Computed values

formula & symmetry & system & theory & remark & result \\
\hline
cubic NbRhSn & No. 216 & +1.5% uniaxial strain along [111] & DFT (r2SCAN) & - & energy difference ΔE with respect to the unstrained lattice 2.459 meV per atom; stress along the uniaxial loading direction (positive for tension) 2.798 GPa \\
Cu2Ga2STe3 & C2 & +2% biaxial strain in the (001) plane & DFT (r2SCAN) & - & energy difference ΔE with respect to the unstrained lattice 6.029 meV per atom; mean biaxial stress (tension positive) 1.900 GPa \\
Ti2Ru3Al & P4/mmm & +3.6% biaxial strain in the (001) plane, other dimensions held & AM05 & - & energy difference ΔE with respect to the unstrained lattice 54.12 meV per atom; mean biaxial stress (tension positive) 16.60 GPa \\
TlSe-type InGaTe2 & - & +1% biaxial strain in the (110) plane & PET-MAD-S 1.6 (machine-learned potential) & - & energy difference ΔE with respect to the unstrained lattice 0.890 meV per atom; mean biaxial stress (tension positive) 0.450 GPa \\
GaAl3N4 & R-3m & -3% biaxial strain in the (0001) plane & DFT (PBEsol) & - & energy difference ΔE with respect to the unstrained lattice 35.64 meV per atom; mean biaxial stress (tension positive) -23.46 GPa \\
beta-gallium mononitride & - & +1% biaxial strain in the (110) plane & BEEF-vdW & - & energy difference ΔE with respect to the unstrained lattice 2.662 meV per atom; mean biaxial stress (tension positive) 3.661 GPa \\
zinc-blende boron monophosphide & No. 216 & -2.4% uniaxial strain along [001], other dimensions held & DFT (r2SCAN) & - & energy difference ΔE with respect to the unstrained lattice 7.713 meV per atom; stress along the uniaxial loading direction (positive for tension) -8.902 GPa \\
rhombohedral In2Al5As4Bi3 & No. 160 & +1.6% uniaxial strain along [1-100] & hybrid DFT (HSE06) & - & energy difference ΔE with respect to the unstrained lattice 1.684 meV per atom; stress along the uniaxial loading direction (positive for tension) 1.297 GPa \\
anatase-type TaNO & - & -3% biaxial strain in the (001) plane & DFT (PBEsol) & - & energy difference ΔE with respect to the unstrained lattice 25.56 meV per atom; mean biaxial stress (tension positive) -9.623 GPa \\
monoclinic TaNb3As2P2 & No. 8 & -3.6% biaxial strain in the (001) plane, other dimensions held & DFT (PBEsol) & - & energy difference ΔE with respect to the unstrained lattice 61.34 meV per atom; mean biaxial stress (tension positive) -18.20 GPa \\
orthorhombic CsMgAgS2 & No. 67 & +1.5% biaxial strain in the (010) plane & r²SCAN+D3(BJ)-ATM+SOC & - & energy difference ΔE with respect to the unstrained lattice 1.952 meV per atom; mean biaxial stress (tension positive) 0.755 GPa \\
tetragonal Cs2SrF4 & No. 139 & -1% biaxial strain in the (001) plane & BLYP & - & energy difference ΔE with respect to the unstrained lattice 0.971 meV per atom; mean biaxial stress (tension positive) -0.598 GPa \\
orthorhombic BeHg3S2Se2 & No. 42 & -1% biaxial strain in the (001) plane & SevenNet-0+D3(BJ) (machine-learned potential) & - & energy difference ΔE with respect to the unstrained lattice 0.754 meV per atom; mean biaxial stress (tension positive) -0.514 GPa \\
tetragonal BaPt2As & No. 122 & -3% uniaxial strain along [110], other dimensions held & DFT (r2SCAN) & doubtful & energy difference ΔE with respect to the unstrained lattice 7.052 meV per atom \\
indium monoantimonide & - & +3.6% uniaxial strain along [110] & DFT-LDA & - & energy difference ΔE with respect to the unstrained lattice 7.384 meV per atom; stress along the uniaxial loading direction (positive for tension) 1.991 GPa \\
SrAl2S4 & I422 & +1.6% biaxial strain in the (110) plane & PBEsol+D3(BJ) & - & energy difference ΔE with respect to the unstrained lattice 3.760 meV per atom; mean biaxial stress (tension positive) 1.669 GPa \\
orthorhombic SnGe3Si6 & No. 44 & +3% biaxial strain in the (100) plane & DFT-LDA & - & energy difference ΔE with respect to the unstrained lattice 21.33 meV per atom; mean biaxial stress (tension positive) 5.077 GPa \\
β-gallium monosulfide & - & +2.25% shear strain between [1-100] and [11-20] & rVV10 & - & energy difference ΔE with respect to the unstrained lattice 1.368 meV per atom; τ 0.877 GPa \\
trigonal GaAlSb2 & No. 156 & -1% uniaxial strain along [0001] & DFT (r2SCAN) & - & energy difference ΔE with respect to the unstrained lattice 1.029 meV per atom; stress along the uniaxial loading direction (positive for tension) -1.113 GPa \\
wurtzite beryllium monoxide & No. 186 & +1.2% uniaxial strain along [1-100] & Tersoff (force field) & - & energy difference ΔE with respect to the unstrained lattice 1.452 meV per atom; stress along the uniaxial loading direction (positive for tension) 5.268 GPa \\
RbKBr2F2 & Cmcm & -1.5% biaxial strain in the (100) plane & PET-MAD-S 1.6+D3(BJ) (machine-learned potential) & - & energy difference ΔE with respect to the unstrained lattice 2.230 meV per atom; mean biaxial stress (tension positive) -1.016 GPa \\
sphalerite (zinc monosulfide) & - & +3% uniaxial strain along [110] & WC & - & energy difference ΔE with respect to the unstrained lattice 4.803 meV per atom; stress along the uniaxial loading direction (positive for tension) 2.568 GPa \\
V3C2N & Immm & +1.5% biaxial strain in the (001) plane, other dimensions held & MACE-MPA-0 (machine-learned potential) & - & energy difference ΔE with respect to the unstrained lattice 8.964 meV per atom; mean biaxial stress (tension positive) 10.29 GPa \\
trigonal Hf3S3SeTe2 & No. 157 & +2.25% shear strain between [11-20] and [0001] & optB88-vdW & - & energy difference ΔE with respect to the unstrained lattice 0.379 meV per atom; τ 0.204 GPa \\
rhombohedral Y2CBr2 & No. 166 & +3.6% shear strain between [11-20] and [0001] & BEEF-vdW & - & energy difference ΔE with respect to the unstrained lattice 0.452 meV per atom; τ 0.156 GPa \\
InAlSb2 & R3m & +1.6% uniaxial strain along [11-20] & optB86b-vdW & - & energy difference ΔE with respect to the unstrained lattice 1.548 meV per atom; stress along the uniaxial loading direction (positive for tension) 0.955 GPa \\
orthorhombic hafnium zirconate & No. 65 & +1% biaxial strain in the (100) plane & DFT (PBEsol) & - & energy difference ΔE with respect to the unstrained lattice 4.102 meV per atom; mean biaxial stress (tension positive) 5.372 GPa \\
wurtzite AlN & P63mc & -3.6% biaxial strain in the (10-10) plane, other dimensions held & PET-OMat-S+D3(BJ) (machine-learned potential) & - & energy difference ΔE with respect to the unstrained lattice 42.34 meV per atom; mean biaxial stress (tension positive) -19.28 GPa \\
orthorhombic GeSi2 & No. 74 & -0.5% uniaxial strain along [010] & GFN1-xTB (tight binding) & - & energy difference ΔE with respect to the unstrained lattice 0.203 meV per atom; stress along the uniaxial loading direction (positive for tension) -0.574 GPa \\
rhombohedral CdAl4P4Te & No. 160 & +1% uniaxial strain along [11-20] & DFT-LDA & - & energy difference ΔE with respect to the unstrained lattice 0.731 meV per atom; stress along the uniaxial loading direction (positive for tension) 1.044 GPa \\
zinc aluminate spinel & No. 227 & -1.5% uniaxial strain along [110] & DFT (PBEsol) & - & energy difference ΔE with respect to the unstrained lattice 1.892 meV per atom; stress along the uniaxial loading direction (positive for tension) -4.281 GPa \\
monoclinic CsK2TlCl4 & No. 10 & +1.6% biaxial strain in the (001) plane & MACE-MPA-0 (machine-learned potential) & - & energy difference ΔE with respect to the unstrained lattice 1.533 meV per atom; mean biaxial stress (tension positive) 0.425 GPa \\